Computed values

1. HfO$_2$ (hafnium oxide) in Pca2$_1$, C-for-O substitution complexed with a N-for-O substitution, charge 0, spin 1/2, on the O site with 4 Hf at a mean 2.18 Å and the O site with 4 Hf at a mean 2.18 Å, about C1 symmetry, nucleus: Hf with 6 O at 2.03 to 2.38 Å and 1 C at 2.57 Å, 2.57 Å from the atom with the most spin: hybrid DFT (HSE06) (remark: the electron may be partly the host's own; the isotropic part lacks core polarization) ¹⁷⁷Hf principal hyperfine coupling constant (smallest in magnitude) 28.9 MHz, hafnium-177 hyperfine interaction tensor eigenvalue with the middle absolute value 30.2 MHz, hafnium-177 hyperfine interaction tensor eigenvalue farthest from zero 49.1 MHz
2. HfZrO4 in Pc, Sc on Hf's site next to Y on Zr's site, polar orthorhombic phase, Hf and Zr in alternate (001) planes, charge -1, spin 1/2, about C1 symmetry, nucleus: Hf with 7 O at 2.03 to 2.26 Å, 4.55 Å from the atom with the most spin: hybrid DFT (HSE06) (remark: this charge is never the stable one; the isotropic part lacks core polarization) ¹⁷⁷Hf principal hyperfine coupling constant (smallest in magnitude) 2.67 MHz, hafnium-177 hyperfine interaction tensor eigenvalue with the middle absolute value 2.75 MHz, hafnium-177 hyperfine interaction tensor eigenvalue farthest from zero 7.53 MHz